Computed values

With HSE06 on r2SCAN geometries, we obtain for an O atom (bonded to 3 In and 1 Ga; 3.36 Å from the defect) at an O vacancy holding two H (charge +2; as one H on metal and a hydroxyl; the missing O was bonded to 1 In and 2 Ga; nearest metals Ga at 1.8 Å, Ga at 2.0 Å, In at 2.6 Å, In at 3.3 Å and In at 3.3 Å) in amorphous In-Ga-O with In:Ga = 2:1 (remark: such values missed their lab check; a learned potential made the glass; includes a lasting rearrangement of the glass) an electric quadrupole coupling constant C_Q of the O-17 nucleus of -2.16 MHz. With HSE06 on r2SCAN geometries, we obtain for an O atom (bonded to 3 In and 1 Zn; 3.08 Å from the defect) at interstitial H (charge -1; as a hydroxyl; nearest metals Zn at 2.4 Å, Zn at 2.7 Å, Zn at 2.7 Å, In at 2.8 Å and In at 2.9 Å) in amorphous In-Zn oxide (In:Zn = 2:1) (remark: such values missed their lab check; a learned potential made the glass; it may ionize in a larger cell; metals trap two of the electrons, and in HSE06 such forms are almost never as stable as charge +1; includes a lasting rearrangement of the glass) an electric quadrupole coupling constant C_Q of the O-17 nucleus of 2.82 MHz.